At the AM05 level, BaRuRhP2 (I-4m2) shows a cell volume per atom of 19.4 Å^3/atom.
At the B3LYP level, CdZnSeTe (P3m1) shows a theoretical electronic band gap of 1.24 eV.
At the PBEsol level, Cd5Mg3Se4Te4 (R3m) shows a theoretical density of 4.974 g/cm3, a ⟨d_NN⟩ of 2.678 Å, a cell length a of 4.420 Å, a unit cell dimension c of 86.50 Å and an average distance from the Mg site to its 4 nearest neighbors of 2.686 Å.
According to PET-OMAD-S (machine-learned potential), Ta3Ga4 (Immm) has a maximum zone-centre vibrational frequency of the computational cell of 274.1 1/cm.
According to PBEsol, CsRb2GaF6 (P-1) has an average bond length from Cs to its 6 closest atoms of 2.857 Å.
According to evGW@r2SCAN, CsK2Br3 (Immm) (at p = 6 GPa) has a theoretical E_g (direct) of 8.030 eV.
According to r2SCAN+SOC, Pt2Cu5Ni (I4/mmm) (ε_biax = -1% in the (100) plane) has an energy difference ΔE with respect to the unstrained lattice of 2.465 meV atom⁻¹ and a mean in-plane stress σ_∥ (positive = tensile) of -3.124 GPa.
According to r2SCAN, InGa2Al3As6 (P3m1) (ε_biax = +1.5% in the (0001) plane) has a theoretical electronic band gap of 0.84 eV.
At the rigid-ion Morse (force field) level, Ni4SnSiO8 (F-43m) (at p = 4 GPa) shows a cell volume per atom of 10.3 Å^3/atom.
At the r2SCAN+D3(BJ)-ATM level, In3GaSe6 (R3) (lattice fixed to that of In3GaS6) shows a theoretical electronic band gap of 0.75 eV.
At the OFR2 level, BaAg2SnS4 (I222) shows a formation energy from the elements of -0.88 eV atom⁻¹.
At the r2SCAN level, VMoGe4 (Cmmm) shows a formation energy from the elements of -0.09 eV atom⁻¹.